Crystal	Symmetry	System	Functional	Remark	Mean density of states in a window of roughly ±0.2 eV centred on E_F [states/eV per atom]
Ca6AlGaO2	Fm-3m	-	MGGAC	-	0.642
YV2Ru3	P4/mmm	at 12 GPa	MS2	doubtful: the average over energy may be far from the value at the Fermi level itself, and can even change the other way	0.813